Calculated properties

When LaRh₃Si₂ (Imma, No. 74) is calculated with DFT (r2SCAN), the stiffness coefficient c11 is 349 GPa, the stiffness coefficient c12 is 103 GPa, the stiffness coefficient c13 is 118 GPa, the stiffness coefficient c22 is 304 GPa, the stiffness coefficient c23 is 94.3 GPa and the stiffness coefficient c33 is 305 GPa.

We ran DFT (r2SCAN) on Sc₆PdP₂Se₃ (C2/m, No. 12) and found that its stiffness coefficient c46 is -9.6 GPa.

We ran DFT (r2SCAN) on La2Au4Zn5 (Fmmm) and found that its stiffness coefficient c44 is 36.7 GPa, its stiffness coefficient c55 is 44.6 GPa and its stiffness coefficient c66 is 33.3 GPa.

When TaNbSb4 (Cm) is calculated with DFT (r2SCAN), the stiffness coefficient c11 is 250 GPa, the stiffness coefficient c12 is 56.0 GPa, the stiffness coefficient c13 is 45.0 GPa, the stiffness coefficient c22 is 165 GPa, the stiffness coefficient c23 is 67.6 GPa and the stiffness coefficient c33 is 208 GPa.

We ran DFT (r2SCAN) on γ-BaP₂O₆ and found that its stiffness coefficient c46 is -0.7 GPa.

We ran DFT (r2SCAN) on RbNd2CuS4 (Cmcm) and found that its stiffness coefficient c11 is 108 GPa, its stiffness coefficient c12 is 33.7 GPa, its stiffness coefficient c13 is 24.2 GPa, its stiffness coefficient c22 is 79.0 GPa, its stiffness coefficient c23 is 38.9 GPa and its stiffness coefficient c33 is 96.9 GPa.

When In5Ga2Sn2 (C2/m) is calculated with DFT (r2SCAN), the stiffness coefficient c46 is -6.2 GPa.

We ran DFT (r2SCAN) on CaIrInGa (C2/m, No. 12) and found that its stiffness coefficient c46 is 3.9 GPa.

We ran DFT (r2SCAN) on La₂Ni₉In (Cmmm, No. 65) and found that its stiffness coefficient c11 is 199 GPa, its stiffness coefficient c12 is 104 GPa, its stiffness coefficient c13 is 98.7 GPa, its stiffness coefficient c22 is 210 GPa, its stiffness coefficient c23 is 80.2 GPa and its stiffness coefficient c33 is 243 GPa.

We ran DFT (r2SCAN) on FeGeP₆ (C2/m, No. 12) and found that its stiffness coefficient c11 is 259 GPa, its stiffness coefficient c12 is 50.5 GPa, its stiffness coefficient c13 is 53.4 GPa, its stiffness coefficient c22 is 250 GPa, its stiffness coefficient c23 is 49.0 GPa and its stiffness coefficient c33 is 237 GPa.

We ran DFT (r2SCAN) on Ca₂Ir₄PtB₄ (Fmmm, No. 69) and found that its stiffness coefficient c11 is 417 GPa, its stiffness coefficient c12 is 93.9 GPa, its stiffness coefficient c13 is 111 GPa, its stiffness coefficient c22 is 280 GPa, its stiffness coefficient c23 is 128 GPa and its stiffness coefficient c33 is 435 GPa.

We ran DFT (r2SCAN) on YbZn2 (Imma) and found that its stiffness coefficient c11 is 131 GPa, its stiffness coefficient c12 is 22.6 GPa, its stiffness coefficient c13 is 45.4 GPa, its stiffness coefficient c22 is 103 GPa, its stiffness coefficient c23 is 41.2 GPa and its stiffness coefficient c33 is 89.7 GPa.